Ni2AgSn [Cmcm]; GGA-PBEsol; density of states within about 0.2 eV of the Fermi energy 0.552 states/eV per atom; isotropic shear modulus μ (Hill approximation) 37.92 GPa; VRH Young's modulus 105.0 GPa; ν (Hill average) 0.385; longitudinal wave speed cL in a polycrystal 4.492 km s⁻¹; transverse sound velocity vt of the polycrystalline aggregate 1.942 km s⁻¹
Hf2GeN [P63/mmc]; WC; density of states within about 0.2 eV of the Fermi energy 0.347 states/eV per atom